| crystal | space group | system | method | remark | formation enthalpy [eV] |
|---|---|---|---|---|---|
| cadmium orthostannate | Pbam, orthorhombic | neutral aluminum interstitial, 28-atom cell, from the pure elements | MACE-MPA-0 (machine-learned potential) | - | 0.22 |
| Fe2P2O7 | C2/m | neutral O vacancy (site 3 of 3), 33-atom cell, from the pure elements | DFT-PBEsol | - | 3.44 |
| Hf4PtSe6Te4 | P3m1, trigonal | neutral hafnium vacancy (site 4 of 4), 45-atom cell, from the pure elements | HSE06+D3(BJ) | doubtful: it includes the strain energy of another functional's geometry | 5.39 |
| barium bismuth oxyborate | C2/m, monoclinic | neutral oxygen interstitial, 42-atom cell, from the pure elements | MACE-MPA-0 (machine-learned potential) | - | 0.40 |
| zinc(II) oxide | R3m, rhombohedral | neutral oxygen vacancy (site 1 of 3), 24-atom cell, O-rich | DFT-HSE06 | doubtful: it includes the strain energy of another functional's geometry | 4.05 |
| Ta2WV3C6 | C2/m | neutral Ta vacancy, 24-atom cell, from the pure elements | mBEEF | doubtful: it includes the strain energy of another functional's geometry | 3.94 |
| ordered Sn0.0625Ge0.9375 | Amm2, orthorhombic | neutral germanium vacancy (site 4 of 11), 32-atom cell, Sn-rich | DFT-r2SCAN | doubtful | 2.66 |
| WC-type ZrSe | - | neutral hydrogen interstitial, 54-atom cell, Se-rich | r²SCAN+rVV10 | - | -0.29 |